At the DFT (PBEsol) level, Mn$_2$AlB$_2$ MAB phase (under uniaxial strain of +2% in the [100] direction) shows a magnetic moment of 0.14 Bohr magnetons per atom.
According to rev-vdW-DF2, Hf$_2$Sn$_2$Te$_5$S$_3$ (space group P1) (remark: doubtful: it includes the strain energy of another functional's geometry) has a heat of formation of -0.73 eV/atom.